Simulation summary

Q: What does r2SCAN+rVV10 give for Sr3BiBr3 in Pm-3m?
A: The net spin moment is 0.00 Bohr magnetons per atom.